Crystal	Space group	Functional	Result
TaNiPt4	Cmmm, orthorhombic	DFT-r2SCAN	shortest Ni–Pt distance 2.66 angstrom; shortest Ta–Pt distance 2.66 angstrom
C5H5ClN4	Cmce, orthorhombic	r2SCAN+rVV10	shortest H–N distance 1.06 angstrom; shortest C–H distance 1.08 angstrom; shortest C–N distance 1.31 angstrom; shortest H–Cl distance 1.96 angstrom
ZrTi2Au6	C2/m, monoclinic	DFT-r2SCAN	nearest-neighbour Au–Au distance 2.82 angstrom; shortest Ti–Au distance 2.84 angstrom; shortest Zr–Au distance 2.84 angstrom
Na3NpF8	I4/mmm, tetragonal	r2SCAN+U	shortest Np–F distance 2.18 angstrom; shortest Na–F distance 2.39 angstrom
Ti8InSb2	C2/m, monoclinic	DFT-r2SCAN	nearest-neighbour Ti–Ti distance 2.75 angstrom; shortest Ti–Sb distance 2.82 angstrom; shortest Ti–In distance 2.91 angstrom
ordered Ta0.5Nb0.5	Pm-3m, cubic	DFT-r2SCAN	shortest Ta–Nb distance 2.86 angstrom
Ni2IrZn8	Cmmm, orthorhombic	DFT-r2SCAN	shortest Ni–Zn distance 2.35 angstrom; nearest-neighbour Zn–Zn distance 2.49 angstrom; shortest Ir–Zn distance 2.50 angstrom
Rb4Sc3UTe8	R-3m, rhombohedral	r2SCAN+rVV10	shortest Sc–Te distance 2.98 angstrom; shortest U–Te distance 3.13 angstrom; shortest Rb–Te distance 3.51 angstrom
Ir4SiP	P4/mmm, tetragonal	DFT-r2SCAN	shortest Ir–P distance 2.40 angstrom; shortest Ir–Si distance 2.43 angstrom
RbKHgCl4	P21/m	r2SCAN+rVV10	shortest Hg–Cl distance 2.47 angstrom; shortest K–Cl distance 3.14 angstrom; shortest Rb–Cl distance 3.20 angstrom
NiHf3S6	R-3, rhombohedral	DFT-r2SCAN	shortest Ni–S distance 2.45 angstrom; shortest Hf–S distance 2.53 angstrom
TaAu2	I4/mmm, tetragonal	DFT-r2SCAN	shortest Ta–Au distance 2.86 angstrom
Ra2FeSbO6	Fm-3m	r2SCAN+U	shortest Sb–O distance 2.02 angstrom; shortest Fe–O distance 2.09 angstrom; shortest Ra–O distance 2.91 angstrom
Sr2CuAu3Ge4	P-4m2, tetragonal	DFT-r2SCAN	shortest Au–Ge distance 2.56 angstrom; shortest Cu–Ge distance 2.58 angstrom; shortest Sr–Ge distance 3.36 angstrom
BaMg2Pt2	I4/mmm	DFT-r2SCAN	shortest Mg–Pt distance 2.71 angstrom; shortest Ba–Pt distance 3.38 angstrom
C9H5Cl2NO	P2/c	r2SCAN+rVV10	shortest H–O distance 1.00 angstrom; shortest C–H distance 1.08 angstrom; shortest C–N distance 1.32 angstrom; shortest C–O distance 1.33 angstrom; nearest-neighbour C–C distance 1.37 angstrom; shortest C–Cl distance 1.73 angstrom
lithium niobate	P4mm, tetragonal	DFT-r2SCAN	shortest Nb–O distance 1.78 angstrom; shortest Li–O distance 2.08 angstrom
CaNiF4	C2/c, monoclinic	r2SCAN+U	shortest Ni–F distance 1.96 angstrom; shortest Ca–F distance 2.25 angstrom
ordered Hg0.5Zn0.5Se	P-4m2, tetragonal	r2SCAN+rVV10	shortest Zn–Se distance 2.46 angstrom; shortest Hg–Se distance 2.65 angstrom
La3Ni3Si2	Pnma, orthorhombic	DFT-r2SCAN	shortest Ni–Si distance 2.30 angstrom; shortest La–Ni distance 2.67 angstrom
Lu2MgCrO6	P-1, triclinic	r2SCAN+U	shortest Cr–O distance 1.88 angstrom; shortest Mg–O distance 1.99 angstrom; shortest Lu–O distance 2.18 angstrom
CrNi6Rh	P-6m2, hexagonal	DFT-r2SCAN	nearest-neighbour Ni–Ni distance 2.45 angstrom; shortest Cr–Ni distance 2.53 angstrom; shortest Ni–Rh distance 2.53 angstrom
BaAg2SnTeS3	P1	r2SCAN+rVV10	shortest Sn–S distance 2.40 angstrom; shortest Ag–S distance 2.44 angstrom; shortest Ag–Te distance 2.67 angstrom; shortest Ba–S distance 3.28 angstrom
ErCoIn5	P4/mmm, tetragonal	DFT-r2SCAN	shortest Co–In distance 2.68 angstrom; shortest Er–In distance 3.20 angstrom
LiDyTe2	P-3m1	r2SCAN+rVV10	shortest Li–Te distance 3.02 angstrom; shortest Dy–Te distance 3.07 angstrom
Ba2NiRhIn6	R-3m, rhombohedral	DFT-r2SCAN	shortest Ni–In distance 2.55 angstrom; shortest Rh–In distance 2.63 angstrom; shortest Ba–In distance 3.64 angstrom
AgRhF6	P-1	DFT-r2SCAN	shortest Rh–F distance 1.88 angstrom; shortest Ag–F distance 2.15 angstrom
Sn3SbTe2	I4mm	r2SCAN+rVV10	shortest Sn–Sb distance 3.01 angstrom; shortest Sn–Te distance 3.03 angstrom
CaAl2Br8	C2/c, monoclinic	r2SCAN+rVV10	shortest Al–Br distance 2.26 angstrom; shortest Ca–Br distance 2.89 angstrom
Ca3Cu4Sb4	P-3m1	DFT-r2SCAN	shortest Cu–Sb distance 2.54 angstrom; shortest Ca–Sb distance 3.19 angstrom
BaCaMn2Cl8	P-3	r2SCAN+U+rVV10	shortest Mn–Cl distance 2.34 angstrom; shortest Ca–Cl distance 2.69 angstrom; shortest Ba–Cl distance 3.47 angstrom
Sr3In4Bi4	Immm, orthorhombic	r2SCAN+rVV10	shortest In–Bi distance 3.01 angstrom; shortest Sr–Bi distance 3.52 angstrom